crystal & space group & method & remark & result \\
\hline
La2FeN3 & Immm & HSE06 hybrid DFT & - & calculated least direct gap 1.13 eV \\
AuTeSe4 & C2/m & r²SCAN+rVV10 & elastically unstable & elastic constant (C46) 9.5 GPa \\
Y2GaSi & P21/m & r2SCAN meta-GGA & - & formation energy -0.86 eV/atom \\
Nb12RhAu3 & Pmmm & r2SCAN meta-GGA & - & volume 17.6 Å³/atom \\
Sr8AsP3Br4 & R-3m & r²SCAN+rVV10 & - & hole mass (in the ab plane) 2.5 m_e; hole mass (along c) 5.7 m_e \\
Th2Zn & I4/mcm & r2SCAN meta-GGA & - & mean Bader charge (Th) 0.48 e; mean Bader charge (Zn) -0.96 e \\
BaCuZn2F8 & P-1 & r2SCAN meta-GGA & - & electron mass (at 10° from the normal to the ac plane) 22 m_e; electron mass (at 5° from the normal to the ab plane) 42 m_e \\
Sc6NiP2 & P-62m & r2SCAN meta-GGA & - & permittivity at 633 nm (ε1) 0.56; permittivity at 633 nm (ε2) 12 \\
Mn2Ga2Si & P-3m1 & r2SCAN meta-GGA & - & electrons per atom (filled shells, Si 3p) 2.8; band centre from the Fermi level (filled shells, Si 3p) -3.96 eV \\
KCuTiSeS2 & P21/m & r2SCAN meta-GGA & - & field gradient Vzz (K) -1.40 ×10²¹ V/m²; field gradient's asymmetry (K) 0.44; quadrupole coupling size (K) 2.04 MHz; highest NQR line (K) 1.06 MHz; field gradient Vzz (Cu) 0.84 ×10²¹ V/m²; field gradient's asymmetry (Cu) 0.25 \\
Rb2GdYTe4 & P-3m1 & r²SCAN+rVV10 & - & field gradient Vzz (Rb) -3.93 ×10²¹ V/m²; field gradient's asymmetry (Rb) 0.00; quadrupole coupling size (Rb) 12.7 MHz; highest NQR line (Rb) 6.35 MHz; field gradient Vzz (Gd) 0.48 ×10²¹ V/m²; field gradient's asymmetry (Gd) 0.09 \\
SrTi4(AsO4)6 & R-3 & r2SCAN meta-GGA & - & volume 14.1 Å³/atom \\
Ni5Zn2Sb & I4/mmm & r2SCAN meta-GGA & - & absorption of a small sphere in water (400 to 700 nm) 23 μm²/μm³; absorption of a small sphere in water (700 to 1350 nm) 4.4 μm²/μm³ \\
Y7RhBr12 & R-3 & HSE06 hybrid DFT & - & calculated least direct gap 0.51 eV; calculated band gap with spin-orbit coupling 0.49 eV; calculated least direct gap with spin-orbit coupling 0.51 eV \\
In3Ga9Al2 & Immm & r2SCAN meta-GGA & - & formation energy 0.08 eV/atom \\
HfTaRu2 & Fm-3m & r2SCAN meta-GGA & - & hydrostatic bulk modulus 228 GPa \\